Computed values

With PET-OMat-S (machine-learned potential), we obtain for Mg2PtAuGa (space group C2/c, monoclinic) a formation energy of -0.6 eV/atom.
Calculations on Zr2Sb2S (space group I4/mmm) with DFT (PBEsol) yield a formation energy of -0.5 eV/atom.
Calculations on BaHfP2O8 (space group C2/m) (-1.5% uniaxial strain along [001]) with DFT (PBEsol) (remark: without LO-TO splitting) yield a highest zone-center phonon of 1177 cm-1.
With DFT (PBEsol), we obtain for Cs2BaCd2O4 (space group C2/m, monoclinic) a static dielectric constant of 14.
With DFT-LDA, we obtain for Li2Cd2PBi (space group R3m, rhombohedral) a formation energy of -0.3 eV/atom.
With PET-OMat-S (machine-learned potential), we obtain for MoRh2Si (space group P4/mmm, tetragonal) a volume of 14 Å³/atom.
With r2SCAN meta-GGA, we obtain for CaZnSn (space group P6_3mc, hexagonal) (under 1 GPa pressure) a density of states within about 0.2 eV of the Fermi level of 0.085 states/eV per atom.
Calculations on Ti2RuSi2 (space group Immm, orthorhombic) with r2SCAN meta-GGA yield a lowest optical phonon at the zone centre (negative if imaginary) of 151.1 cm⁻¹.
With DFT (PBEsol), we obtain for BaAuO2 (space group C2/m, monoclinic) a theoretical smallest direct gap of 1.492 eV.
Calculations on Cs2TlVSe4 (space group I-42m, tetragonal) (under 1 GPa pressure) with mBEEF yield a volume of 36 Å³/atom.
Calculations on B1 caesium fluoride (uniaxial strain ∥ [001]: -0.8%) with DFT (PBEsol) yield an electron effective mass of 0.40 m_e.
With PET-MAD-S 1.6 (machine-learned potential), we obtain for Pd5PtAg2 (space group Immm, orthorhombic) a transverse speed of sound in a polycrystal of 2.005 km/s and an elastic Debye temperature of 269.6 K.